Computed values

MoNaO2(11-20) slab (R-3m), 5.6 Å thick | DFT (LDA) | electron affinity (EA): 2.43 eV
CdMgCl4 (C2/m) | SevenNet-l3i5+D3(BJ) (machine-learned potential) | formation energy per atom: -1.59 eV/atom
In4S3Te3 (Cm), two-dimensional structure, number of layers: 1 | PET-OMat-S+D3(BJ) (machine-learned potential) | formation energy per atom: -0.36 eV/atom
AlCoAg(100) slab (I4mm), 5.8 Å thick | RPBE | workfunction: 4.03 eV
C11b WSi2, Ga at the Si position (GaSi), 1/18 substitution | optB88-vdW (remark: doubtful: it includes the strain energy of another functional's geometry) | ΔE_sub: 0.27 eV
gamma-CuTi(001) slab (P4/nmm), 17.5 Å thick | DFT-PBEsol | E_surf: 2.72 J/m²
SnPbO2 (I-4m2) | hybrid DFT (HSE06) | calculated largest eigenvalue gap in the neighborhood of the Fermi level: 1.170 eV | calculated E_gap (HOMO-LUMO): 1.170 eV
CuSe2 (Pnnm), Cd at the Cu position (CdCu), 1/8 substitution | PET-MAD-S 1.6 (machine-learned potential) | ΔE_sub: -0.51 eV
Mo3WN4 (P-3m1) | PET-MAD-S 1.6 (machine-learned potential) | isotropic shear modulus μ (Hill approximation): 156.8 GPa | polycrystalline Young's modulus (Hill): 396.5 GPa | elastic stiffness coefficient c11: 460.9 GPa | elastic stiffness coefficient c12: 191.1 GPa | elastic stiffness coefficient c13: 163.1 GPa | elastic stiffness coefficient c33: 575.3 GPa
In (Im-3m), (110) surface, 8.1 Å film | MACE-MPA-0 (machine-learned potential) | E_surf: 0.32 J/m²; vs measured: In (I4/mmm): mean surface energy = 0.6 J/m²
MoSTe, Sb substituting for Te in a sheet, 1 in 12 | DFT-PBEsol (remark: doubtful) | workfunction: 5.74 eV
SnHf2SiO8 (P-1) | MACE-MPA-0 (machine-learned potential) | isotropic shear modulus μ (Hill approximation): 93.22 GPa | polycrystalline Young's modulus (Hill): 246.4 GPa | largest normal-mode wavenumber at the simulation cell's Brillouin-zone center: 770.2 cm⁻¹ | ν (Hill average): 0.322 | longitudinal wave speed c_L in a polycrystal: 6.512 km/s | v_t (polycrystal): 3.339 km/s
alpha-Ga2O3(10-11) slab, 8.4 Å thick | DFT-PBE | E_surf: 1.15 J/m²
anatase-type ZrO2 (I4_1/amd), neutral missing Zr atom (VZr), supercell of 30 atoms | DFT-PBEsol | calculated largest eigenvalue gap in the neighborhood of the Fermi level: 3.410 eV | calculated E_gap (HOMO-LUMO): 0.320 eV; vs measured: undoped ZrO2 (phase not stated): band gap = 5.8 eV (indirect)
Ga4LiNa3S8 (P-4) | DFT-PBEsol (remark: doubtful: the cell and its end members may not have kept one structure) | mixing enthalpy with respect to I-42d NaGaS2 and I-42d LiGaS2: 14.39 meV per atom
GaCuSeTe(010) slab (Cc), 8.2 Å thick | DFT-PBE | ionization potential: 4.94 eV
Sn2Ir(110) slab (Fm-3m), 6.7 Å thick | PET-OMAD-S (machine-learned potential) | E_surf: 0.98 J/m²
TiWNi2 (P4/mmm), (110) surface, 3.7 Å film | r²SCAN+rVV10 | magnetization M: 0.00 μB per atom
CGe2Si5 (R3m), As substituting for Ge (site 2 of 2), 1 in 8 | GFN1-xTB (tight binding) | DOS within ~0.4 eV of E_F: 0.170 states/eV per atom
InZrMgC (P-6m2), B at the C position (BC), 1/8 substitution | DFT (r2SCAN) | DOS within ~0.4 eV of E_F: 0.297 states/eV per atom
4H-SnS2, two-dimensional structure, 3 layers thick | SevenNet-l3i5+D3(BJ) (machine-learned potential) | cleaving energy: 0.33 J/m²
AlFe, (110) surface slab, roughly 8 Å in thickness, outermost Al sites occupied by Sn | DFT-PBE | spin polarization ratio near the Fermi energy: -47.79 % | highest spin moment of any atom: 2.304 μB
Sn3SSe5 (Cm), two-dimensional structure, 4 layers thick | PBEsol+D3 | harmonic average of the effective mass of holes over crystal directions: 0.391 m0
ZnMg3O4 (Pm-3m), neutral missing Zn atom (VZn), 32-atom cell, chemical potentials of the pure elements | DFT (r2SCAN) | formation enthalpy: 4.32 eV
Mo3Al8 (C2/m), neutral Al vacancy (site 1 of 4), 33-atom cell, Al-rich | r²SCAN+D3(BJ)-ATM | formation enthalpy: 2.73 eV
Cd4SSe3(010) slab (Cm), 4.3 Å thick | DFT-PBE | average nearest-neighbor distance: 2.546 Å | film thickness (nucleus to nucleus): 2.793 Å | minimum distance between any two atoms: 2.482 Å
Mg2Cd4ZnHgTe8 (Imm2), Sb substituting for Te (next to 2 Cd, 1 Mg and 1 Zn), 12.5% Sb | DFT-PBE | calculated largest eigenvalue gap in the neighborhood of the Fermi level: 0.344 eV | calculated E_gap (HOMO-LUMO): 0.000 eV
Ru, (0001) surface slab, roughly 11 Å in thickness, outermost Ru sites occupied by Ir | DFT-PBE | average nearest-neighbor distance: 2.651 Å | z_max − z_min of the atomic positions: 8.558 Å | substituent–host NN distance in the slab: 2.666 Å
TiGeSi(001) slab (C2/c), 6.5 Å thick | DFT (r2SCAN) | E_surf: 1.82 J/m²
GeSiO4 (P21), neutral O vacancy (site 4 of 4), 24-atom cell | DFT (LDA) | calculated largest eigenvalue gap in the neighborhood of the Fermi level: 3.637 eV | calculated E_gap (HOMO-LUMO): 3.637 eV
BiSbSeTe2 (R3m), two-dimensional structure, number of layers: 1 | LAK | conduction-band effective mass: 0.12 m0
ScCl3 (R-3), under +1.5% of biaxial strain in the (0001) plane | DFT-PBE | calculated largest eigenvalue gap in the neighborhood of the Fermi level: 3.646 eV | calculated E_gap (HOMO-LUMO): 3.646 eV